DFT results

formula	system	method	remark	result
bare (110) face of molybdenum	reaction [C5H4N]* + MoO2Cl2 → Cl* + [C5H4N]MoO2Cl* at a full inhibitor layer of pyridine (bound by pyridine → C5H4N* + ½ H2; 4.6 per nm²), 1.54 nm² cell, gas at 10 Pa	transition-state theory on r2SCAN+rVV10	not checked against measurements; from a constrained structure, not a true saddle; the adsorbed precursor is ionized, so this holds only at about one per cell; the product can fall back, so it assumes a further step that takes 1 s; with estimated vibrations	log10 of the net rate per site in s⁻¹, ignoring competing reactions (250 °C) -9.8; log10 of the net rate per site in s⁻¹, ignoring competing reactions (400 °C) -10.8; log10 of the net rate per site in s⁻¹, ignoring competing reactions (550 °C) -11.4
hydroxylated hexagonal La2O3(0001) slab with a surface OH concentration of 10.0 nm⁻²	reaction MoF6 → MoF5* + F*, 1.20 nm² cell, gas at 10 Pa	transition-state theory on r2SCAN+rVV10	this method missed its lab check on sticking probabilities; includes a surface proton's move; other bonds change too; the product can fall back, so it assumes a further step that takes 1 s; the slab has a lower form; the surface has many forms, and lower ones may exist	log10 of the net rate per site in s⁻¹, ignoring competing reactions (150 °C) -0.3; log10 of the net rate per site in s⁻¹, ignoring competing reactions (250 °C) 0.4; log10 of the net rate per site in s⁻¹, ignoring competing reactions (350 °C) 0.9; log10 of the net rate per site in s⁻¹, ignoring competing reactions (450 °C) 1.3
amorphous Al2O3 with 7.2 OH per nm²	reaction MoCl5 → MoCl4* + Cl* at a full inhibitor layer of (dimethylamino)dimethyl(3,3,3-trifluoropropyl)silane (bound by SiMe2(C2H4CF3)(NMe2) + H* → SiC5H10F3* + C2H7N; 1.8 per nm²), 1.11 nm² cell, gas at 10 Pa	transition-state theory on HSE06-D3(BJ)//r2SCAN+rVV10	not checked against measurements; a product has no bond to the surface, and might desorb; a surface atom is drawn up, over an unknown barrier; an unconfirmed saddle; one patch of a glass that a learned potential made; other bonds change too; the product can fall back, so it assumes a further step that takes 1 s; the slab has a lower form; with estimated vibrations	log10 of the net rate per site in s⁻¹, ignoring competing reactions (250 °C) -3.1; log10 of the net rate per site in s⁻¹, ignoring competing reactions (400 °C) -3.0; log10 of the net rate per site in s⁻¹, ignoring competing reactions (550 °C) -3.9
bare (111) face of platinum	reaction C5H7O2* + H2O → Hacac + OH* at a full inhibitor layer of acetylacetone (enol) (bound by Hacac → C5H7O2* + ½ H2; 2.4 per nm²), 1.67 nm² cell, gas at 10 Pa	transition-state theory on r2SCAN+rVV10	this method missed its lab check on layers' densities and losses; a higher saddle may lie on the way; other bonds change too; the loss may only thin the layer	log10 of the net rate per site in s⁻¹, ignoring competing reactions (150 °C) -11.0; log10 of the net rate per site in s⁻¹, ignoring competing reactions (250 °C) -8.7; log10 of the net rate per site in s⁻¹, ignoring competing reactions (350 °C) -7.0; log10 of the net rate per site in s⁻¹, ignoring competing reactions (450 °C) -5.9
bare TiN(100)	reaction Ru(EtCp)2 → C14H17Ru* + H* (by C-H scission, on the surface's metal atoms; Ru(EtCp)2 = bis(ethylcyclopentadienyl)ruthenium) at a full inhibitor layer of (dimethylamino)dimethyl(octyl)silane (bound by SiMe2(nOct)(NMe2) → SiC12H28N* + ½ H2; 1.1 per nm²), less one molecule per cell,, 1.78 nm² cell, gas at 10 Pa	transition-state theory on optB88-vdW//r2SCAN+rVV10	not checked against measurements; assumes that the H is carried off; its electronic state is in doubt; with estimated vibrations	log10 of the net rate per site in s⁻¹, ignoring competing reactions (150 °C) -3.0; log10 of the net rate per site in s⁻¹, ignoring competing reactions (250 °C) -1.5; log10 of the net rate per site in s⁻¹, ignoring competing reactions (350 °C) -1.4
bare (111) face of copper	reaction Ru(EtCp)2 → C14H17Ru* + H* (by C-H scission; Ru(EtCp)2 = bis(ethylcyclopentadienyl)ruthenium) at a full inhibitor layer of imidazole (bound by imidazole → C3H3N2* + ½ H2; 6.1 per nm²), less one molecule per cell,, 1.48 nm² cell, gas at 10 Pa	transition-state theory on optB88-vdW//r2SCAN+rVV10	not checked against measurements; assumes that the H is carried off; with estimated vibrations	log10 of the net rate per site in s⁻¹, ignoring competing reactions (150 °C) -16.3; log10 of the net rate per site in s⁻¹, ignoring competing reactions (250 °C) -13.3; log10 of the net rate per site in s⁻¹, ignoring competing reactions (350 °C) -11.2
amorphous HfO2 with 6.7 OH/nm²	reaction Ge2H6 → GeH2(GeH3)* + H*, 1.19 nm² cell, gas at 10 Pa	transition-state theory on rev-vdW-DF2//r2SCAN+rVV10	this method missed its lab check on sticking probabilities; one patch of a glass that a learned potential made; other bonds change too; the product can fall back, so it assumes a further step that takes 1 s; the product is barely a minimum; with estimated vibrations	log10 of the net rate per site in s⁻¹, ignoring competing reactions (150 °C) -24.4; log10 of the net rate per site in s⁻¹, ignoring competing reactions (250 °C) -22.2; log10 of the net rate per site in s⁻¹, ignoring competing reactions (350 °C) -20.8; log10 of the net rate per site in s⁻¹, ignoring competing reactions (450 °C) -19.7
bare (10-10) face of ruthenium	reaction [C5H14NSi]* + Hf(NMe2)4 → NMe2* + [C5H14NSi]Hf(NMe2)3* (Hf(NMe2)4 = tetrakis(dimethylamido)hafnium) at a full inhibitor layer of (dimethylamino)trimethylsilane (bound by SiMe3(NMe2) → SiC5H14N* + ½ H2; 2.2 per nm²), 0.92 nm² cell, gas at 10 Pa	transition-state theory on rev-vdW-DF2//r2SCAN+rVV10	not checked against measurements; a structure isn't fully relaxed; crowded by its periodic images; from a constrained structure, not a true saddle; its electronic state is in doubt; r2SCAN+rVV10's magnetism here may be an artefact; the final products' energy is unknown; with estimated vibrations	log10 of the net rate per site in s⁻¹, ignoring competing reactions (150 °C) -38.6; log10 of the net rate per site in s⁻¹, ignoring competing reactions (250 °C) -32.6; log10 of the net rate per site in s⁻¹, ignoring competing reactions (350 °C) -28.4
bare (110) face of tungsten	reaction Mo(cht)(CO)3 → C10H7MoO3* + H* (by C-H scission; Mo(cht)(CO)3 = tricarbonyl(cycloheptatriene)molybdenum) at a full inhibitor layer of aniline (bound by aniline → C6H6N* + ½ H2; 2.7 per nm²), less one molecule per cell,, 1.48 nm² cell, gas at 10 Pa	transition-state theory on rev-vdW-DF2//r2SCAN+rVV10	not checked against measurements; assumes that the H is carried off; with estimated vibrations	log10 of the net rate per site in s⁻¹, ignoring competing reactions (150 °C) 4.2; log10 of the net rate per site in s⁻¹, ignoring competing reactions (250 °C) 3.8; log10 of the net rate per site in s⁻¹, ignoring competing reactions (350 °C) 2.7
wurtzite CoO(0001) with 5.7 bridging OH per nm² (a model of cobalt's native oxide)	reaction [C4H10O3P]* + Ru(tmm)(CO)3 → [C4H10O3P]Ru(tmm)(CO)2* + CO (Ru(tmm)(CO)3 = tricarbonyl(trimethylenemethane)ruthenium) at a full inhibitor layer of butylphosphonic acid (bound by BuPO3H2 → PC4H10O3* + H*; 2.8 per nm²), 1.40 nm² cell, gas at 10 Pa	transition-state theory on HSE06-D3(BJ)//r2SCAN+rVV10	not checked against measurements; an unconfirmed saddle; with estimated vibrations	log10 of the net rate per site in s⁻¹, ignoring competing reactions (150 °C) -16.5; log10 of the net rate per site in s⁻¹, ignoring competing reactions (250 °C) -13.5; log10 of the net rate per site in s⁻¹, ignoring competing reactions (350 °C) -11.4
methylated amorphous SiO2 (a model of SiOCH), with 2.8 Si-CH3 and 1.4 OH per nm²	reaction C3H9Si* + HNMe2 → C5H15NSi + H* (HNMe2 = dimethylamine) at a full inhibitor layer of (dimethylamino)trimethylsilane (bound by SiMe3(NMe2) + H* → SiC3H9* + C2H7N; 0.7 per nm²), 1.45 nm² cell, gas at 10 Pa	transition-state theory on r2SCAN+rVV10	this method missed its lab check on layers' densities and losses; a higher saddle may lie on the way; one patch of a glass that a learned potential made; the slab may have a lower form	log10 of the net rate per site in s⁻¹, ignoring competing reactions (150 °C) -10.5; log10 of the net rate per site in s⁻¹, ignoring competing reactions (250 °C) -8.7; log10 of the net rate per site in s⁻¹, ignoring competing reactions (350 °C) -7.4; log10 of the net rate per site in s⁻¹, ignoring competing reactions (450 °C) -6.5
(OH + H)/Si(100)-(2×1) (1 OH and 1 H per dimer, all OH on the same side of the row)	reaction Si-H* + MoCl5 → Si-Cl* + MoHCl4 at a full inhibitor layer of (dimethylamino)trimethylsilane (bound by SiMe3(NMe2) + H* → SiC3H9* + C2H7N; 3.4 per nm²), 1.18 nm² cell, gas at 10 Pa	transition-state theory on rev-vdW-DF2//r2SCAN+rVV10	not checked against measurements; from a constrained structure, not a true saddle; the final products' energy is unknown; with estimated vibrations	log10 of the net rate per site in s⁻¹, ignoring competing reactions (250 °C) -32.3; log10 of the net rate per site in s⁻¹, ignoring competing reactions (400 °C) -25.2; log10 of the net rate per site in s⁻¹, ignoring competing reactions (550 °C) -20.6